Simulation summary

When gaseous RuCl2I2 is calculated with ωB97M-V//ωB97X-D3(BJ) (remark: a ground state's spin is unsure), the relative energy of the triplet state (singlet taken as zero) is 10.5 kJ mol⁻¹ and the energy of the quintet relative to the singlet is 30.4 kJ/mol.